DFT results

With QSGW, we obtain for AlAsO4 (R32) a minimum direct band gap (QSGW) of 8.97 eV.

With r2SCAN, we obtain for O4 S1 Sr1 (I$\bar{4}$2m) a magnetic moment per atom of 0.00 μ_B/atom.

Calculations on the (102) surface of Ba3BiAlO3 (P21/m) with r2SCAN+rVV10 yield a surface energy of 0.77 J/m^2.

With PBE, we obtain for LaZrRe4 (P-3m1) an E$_{form}$ of -0.09 eV atom⁻¹.

With r2SCAN, we obtain for C2 Cd1 Mg2 Ti3 (P3m1) a density of 4.42 g/cm^3, a decomposition energy ΔE$_{d}$ (compound minus competing phases) of 12 meV per atom, an E$_{coh}$ of 4.81 eV atom⁻¹ and a DOS at E$_{F}$ of 0.29 per eV per atom.

With r2SCAN+rVV10, we obtain for a (110)-oriented surface of double perovskite Ba$_{2}$CdTeO$_{6}$ (against: water) an ionization potential (same functional as the slab calculation) of 6.40 eV and an electron affinity calculated with the slab's functional of 4.46 eV.

Calculations on ZnSe, doped with 10^17.5 cm⁻³ Li, grown at 1000 °C with anion share 1 with VASP (PBEsol with hybrid band edges) yield a base-10 logarithm of the hole concentration per cm³ of 17.04 and a μ − μ$_{sat}$ of -0.769 eV.

With our DFT code (PBEsol), we obtain for Si: silicon with 2 B and 1 N added, and 2 Si removed, in charge state −1, structure 3111c3 a net change in energy since the start of -2.06 eV.